Within r2SCAN, orthorhombic MgZnSSe (Pmm2) ((001) in-plane biaxial strain of +2%, no out-of-plane cell relaxation) is found to have an energy difference ΔE with respect to the unstrained lattice of 7.214 meV/atom and an average in-plane stress (σxx + σyy)/2 (tensile > 0) of 2.536 GPa.

tetragonal intermetallic Pt2Cu5Ni (I4/mmm) ((100) in-plane biaxial strain of +2%, no out-of-plane cell relaxation) was studied in r2SCAN (remark: doubtful: two programs disagree under PBEsol), where its energy difference ΔE with respect to the unstrained lattice equals 12.89 meV/atom.

orthorhombic B3NP2 (Imm2) (under uniaxial strain of +3% in the [010] direction, other dimensions fixed) was studied in r2SCAN, where its energy difference ΔE with respect to the unstrained lattice equals 13.23 meV/atom and its applied uniaxial stress (σ > 0 for tension) equals 14.54 GPa.

tetragonal strontium calcium oxide (SrCaO2) (I41/amd) (under uniaxial strain of +3% in the [110] direction, other dimensions fixed) was studied in r2SCAN, where its energy difference ΔE with respect to the unstrained lattice equals 7.813 meV/atom and its applied uniaxial stress (σ > 0 for tension) equals 5.228 GPa.

Within PBEsol, body-centered tetragonal indium (+1.5% biaxial strain parallel to (100)) (remark: doubtful) is found to have an energy difference ΔE with respect to the unstrained lattice of 3.288 meV/atom.

Within Stillinger-Weber (force field), rhombohedral mercury zinc telluride (HgZn4Te5) (R3m) (ε_[1-100] = +3%, uniaxial) is found to have an energy difference ΔE with respect to the unstrained lattice of 4.701 meV/atom and an applied uniaxial stress (σ > 0 for tension) of 1.764 GPa.

Ge2STe (Cm) (+0.5% biaxial strain in the (100) plane) was studied in SevenNet-l3i5 (machine-learned potential) (remark: doubtful: it relaxed to a cell whose proportions differ from the given one's by over 8%), where its energy difference ΔE with respect to the unstrained lattice equals 0.238 meV/atom and its average in-plane stress (σxx + σyy)/2 (tensile > 0) equals 0.319 GPa.

Within rev-vdW-DF2, SiC (Cmmm) (+1.6% biaxial strain in the (001) plane, other dimensions held) is found to have an energy difference ΔE with respect to the unstrained lattice of 6.288 meV/atom and an average in-plane stress (σxx + σyy)/2 (tensile > 0) of 4.265 GPa.

trigonal calcium manganese phosphide (CaMn2P2) (P-3m1) (under uniaxial strain of +1.5% in the [0001] direction, other dimensions fixed) was studied in HSE06 (remark: doubtful), where its energy difference ΔE with respect to the unstrained lattice equals 1.503 meV/atom and its applied uniaxial stress (σ > 0 for tension) equals 1.537 GPa.

Within PBEsol, K2Na2TiTe4 (C222) (+1% biaxial strain in the (100) plane) is found to have an energy difference ΔE with respect to the unstrained lattice of 0.334 meV/atom and an average in-plane stress (σxx + σyy)/2 (tensile > 0) of 0.135 GPa.

Within r2SCAN+D3(BJ)-ATM, trigonal Th2NAsO (P3m1) (+1.5% biaxial strain parallel to (0001)) is found to have an energy difference ΔE with respect to the unstrained lattice of 6.516 meV/atom and an average in-plane stress (σxx + σyy)/2 (tensile > 0) of 3.412 GPa.

Within WC, trigonal GaB2P3 (P3m1) (+1.6% biaxial strain parallel to (0001)) is found to have an energy difference ΔE with respect to the unstrained lattice of 5.055 meV/atom and an average in-plane stress (σxx + σyy)/2 (tensile > 0) of 3.830 GPa.

orthorhombic calcium peroxide (Pna21) ((001) in-plane biaxial strain of -3%, no out-of-plane cell relaxation) was studied in r2SCAN, where its energy difference ΔE with respect to the unstrained lattice equals 16.95 meV/atom and its average in-plane stress (σxx + σyy)/2 (tensile > 0) equals -7.702 GPa.

rhombohedral intermetallic Ti2CuAl3 (R-3m) (+2.25% biaxial strain parallel to (11-20)) was studied in EAM (force field) (remark: doubtful: it relaxed to a cell whose proportions differ from the given one's by over 8%), where its energy difference ΔE with respect to the unstrained lattice equals 4.320 meV/atom and its average in-plane stress (σxx + σyy)/2 (tensile > 0) equals 1.919 GPa.

rhombohedral GeSbSe3 (R-3) (ε_[1-100] = +1%, uniaxial) was studied in LDA, where its energy difference ΔE with respect to the unstrained lattice equals 0.407 meV/atom and its applied uniaxial stress (σ > 0 for tension) equals 0.559 GPa.

tetragonal indium aluminum phosphide (InAlP2) (P-4m2) (+0.5% biaxial strain parallel to (110)) was studied in GFN1-xTB (tight binding), where its energy difference ΔE with respect to the unstrained lattice equals 0.314 meV/atom and its average in-plane stress (σxx + σyy)/2 (tensile > 0) equals 0.420 GPa.

Within SevenNet-0 (machine-learned potential), trigonal Ga2PAs (P3m1) (+0.5% biaxial strain parallel to (0001)) is found to have an energy difference ΔE with respect to the unstrained lattice of 0.420 meV/atom and an average in-plane stress (σxx + σyy)/2 (tensile > 0) of 0.600 GPa.

Cd3Hg2Se5 (R3m) (-0.5% biaxial strain in the (10-10) plane) was studied in PBEsol, where its energy difference ΔE with respect to the unstrained lattice equals 0.290 meV/atom and its average in-plane stress (σxx + σyy)/2 (tensile > 0) equals -0.333 GPa.

zinc-blende AlAs (F-43m) (-1.5% biaxial strain in the (001) plane) was studied in LDA, where its energy difference ΔE with respect to the unstrained lattice equals 3.678 meV/atom and its average in-plane stress (σxx + σyy)/2 (tensile > 0) equals -1.766 GPa.

Within MACE-MPA-0+D3(BJ) (machine-learned potential), CdI2-type vanadium diiodide (P-3m1) (ε_[1-100] = +3%, uniaxial) is found to have an energy difference ΔE with respect to the unstrained lattice of 5.235 meV/atom and an applied uniaxial stress (σ > 0 for tension) of 1.730 GPa.

cinnabar (HgS) (P3221) (+1.6% biaxial strain in the (11-20) plane, other dimensions held) was studied in LDA, where its energy difference ΔE with respect to the unstrained lattice equals 2.770 meV/atom and its average in-plane stress (σxx + σyy)/2 (tensile > 0) equals 1.214 GPa.

Within r2SCAN, tetragonal barium zirconate (I4/mcm) (strained +4.5% in shear between [110] and [001]) is found to have an energy difference ΔE with respect to the unstrained lattice of 8.401 meV/atom and a shear stress component of 4.053 GPa.

Within PBEsol, monoclinic PbSnTeSe (P21/m) (strained +2.4% in shear between [100] and [010]) is found to have an energy difference ΔE with respect to the unstrained lattice of 1.590 meV/atom and a shear stress component of 0.721 GPa.

GaAl3As3Sb (Cm) (-1.5% biaxial strain in the (100) plane, other dimensions held) was studied in r2SCAN, where its energy difference ΔE with respect to the unstrained lattice equals 6.186 meV/atom and its average in-plane stress (σxx + σyy)/2 (tensile > 0) equals -2.806 GPa.

tetragonal AlBN2 (P-4m2) ((110) in-plane biaxial strain of +1.5%, no out-of-plane cell relaxation) was studied in PBEsol, where its energy difference ΔE with respect to the unstrained lattice equals 6.701 meV/atom and its average in-plane stress (σxx + σyy)/2 (tensile > 0) equals 8.933 GPa.

In4Al2PSb5 (P3m1) (-1.5% biaxial strain in the (0001) plane) was studied in PET-OMat-S (machine-learned potential), where its energy difference ΔE with respect to the unstrained lattice equals 4.103 meV/atom and its average in-plane stress (σxx + σyy)/2 (tensile > 0) equals -1.373 GPa.

cubic barium iridium nickel oxide (Ba2IrNiO6) (Fm-3m) (+2% biaxial strain parallel to (001)) was studied in PET-OMat-S (machine-learned potential), where its energy difference ΔE with respect to the unstrained lattice equals 6.599 meV/atom and its average in-plane stress (σxx + σyy)/2 (tensile > 0) equals 3.617 GPa.

Within PBEsol, orthorhombic Ba4P2O (Cmce) (+0.5% biaxial strain parallel to (001)) is found to have an energy difference ΔE with respect to the unstrained lattice of 0.270 meV/atom and an average in-plane stress (σxx + σyy)/2 (tensile > 0) of 0.284 GPa.

Within r2SCAN, rock-salt CdS (Fm-3m) (-0.5% uniaxial strain along [111]) is found to have an energy difference ΔE with respect to the unstrained lattice of 0.218 meV/atom and an applied uniaxial stress (σ > 0 for tension) of -0.480 GPa.

tetragonal lead cadmium selenide (Pb6CdSe7) (I4/mmm) (+1% biaxial strain parallel to (110)) was studied in MACE-MPA-0 (machine-learned potential), where its energy difference ΔE with respect to the unstrained lattice equals 1.781 meV/atom and its average in-plane stress (σxx + σyy)/2 (tensile > 0) equals 0.936 GPa.

Within PBEsol+D3(BJ), trigonal AlBP2 (P3m1) (ε_[11-20] = -1%, uniaxial) is found to have an energy difference ΔE with respect to the unstrained lattice of 1.003 meV/atom and an applied uniaxial stress (σ > 0 for tension) of -1.973 GPa.

trigonal zirconium tin platinum sulfide (ZrSnPtS6) (P3m1) (strained +2.25% in shear between [1-100] and [0001]) was studied in rVV10, where its energy difference ΔE with respect to the unstrained lattice equals 0.395 meV/atom and its shear stress component equals 0.242 GPa.